DFT results

Formula  Symmetry  System  Method  Remark  Substitution energy [eV]
monoclinic CaC<sub>2</sub>-III  -  C-site Si (4-fold site), 1 in 48  hybrid DFT (HSE06)  -  2.47
La<sub>3</sub>Ga<sub>4</sub>Cl  I4/mcm, #140  Ga-site In, 1 in 16  DFT-PBEsol  -  0.38
BaIr<sub>2</sub>In<sub>9</sub>  P6/mmm, #191  In-site Cd (10-fold site), 1 in 18  r2SCAN+SOC  doubtful: it includes the strain energy of another functional's geometry  0.05
Sr<sub>3</sub>Ag<sub>11</sub>  C2/m, #12  Sr-site K (16-fold site), 1 in 6  DFT (r2SCAN)  doubtful  1.38
BaSr<sub>2</sub>O  Fd-3m, #227  Sr-site La, 1 in 16  DFT-PBEsol  doubtful  -0.37
ordered Ge<sub>0.75</sub>Si<sub>0.25</sub>  P3m1, #156  Si-site As (site 1 of 4), 1 in 12  r2SCAN+rVV10  -  0.50
LaAuSb  P63/mmc  Pb substituting for Sb, 1 in 12  BLYP+D3(BJ)  doubtful: it includes the strain energy of another functional's geometry  1.01
KV<sub>3</sub>O<sub>8</sub>  P2<sub>1</sub>/m, #11  K-site Li, 1 in 4  DFT-PBEsol  -  0.64
Nb<sub>3</sub>WSeTe<sub>7</sub>  Cm, #8  Se-site As, 1 in 4  PET-MAD-S 1.6 (machine-learned potential)  doubtful: it includes the strain energy of another functional's geometry  0.89
D022 TaAl3  I4/mmm  Pt substituting for Al (site 2 of 2), 1 in 27  DFT-PBEsol  doubtful  -0.95
wurtzite InBi  -  Bi-site Sn, 1 in 18  vdW-DF-cx  doubtful: it includes the strain energy of another functional's geometry  0.16
Bi<sub>2</sub>Sb<sub>2</sub>SeTe<sub>5</sub>  C2/m, #12  Bi-site Mn, 1 in 6  MACE-MPA-0+D3(BJ) (machine-learned potential)  -  0.27
ordered CdS<sub>0.25</sub>Se<sub>0.75</sub>  Pmm2, #25  S-site P, 1 in 4  DFT-PBEsol  -  2.15
TiCoNiZn  F-43m  Pt substituting for Co, 1 in 8  DFT (LDA)  doubtful: it includes the strain energy of another functional's geometry  -0.65
D022 TaPd3  I4/mmm  Cd substituting for Ta, 1 in 9  SOGGA11  doubtful: it includes the strain energy of another functional's geometry  1.00
BeSnPAs  I2<sub>1</sub>2<sub>1</sub>2<sub>1</sub>, #24  Sn-site Ga, 1 in 8  r2SCAN+D3(BJ)-ATM  doubtful  -0.02
La<sub>2</sub>AgCu<sub>3</sub>As<sub>4</sub>  C222, #21  As-site Ge (site 2 of 3), 1 in 12  DFT (r2SCAN)  doubtful  0.36
Nb<sub>2</sub>W<sub>2</sub>S<sub>7</sub>Te  P3m1, #156  W-site Sc (site 2 of 2), 1 in 6  rVV10  -  -1.27
chalcopyrite AgGaS<sub>2</sub>  I-42d, #122  Ag-site Hg, 1 in 8  SevenNet-l3i5 (machine-learned potential)  -  0.44
MoAl4  Cm  Zn substituting for Al (site 1 of 7), 1 in 24  hybrid DFT (HSE06)  -  1.11
La<sub>4</sub>P<sub>3</sub>F  Cmmm, #65  P-site Se (site 2 of 2), 1 in 12  PET-MAD-S 1.6 (machine-learned potential)  -  -0.78
Ti3O4  I4/mmm  F substituting for O (4-fold site), 1 in 20  r2SCAN+D3(BJ)-ATM  -  0.85
Ti2AlN  P63/mmc  Na substituting for Ti, 1 in 16  DFT (r2SCAN)  -  3.38
In<sub>7</sub>GaAs<sub>4</sub>Sb<sub>4</sub>  Pm, #6  As-site Ge (site 1 of 4), 1 in 8  DFT-PBEsol  -  0.67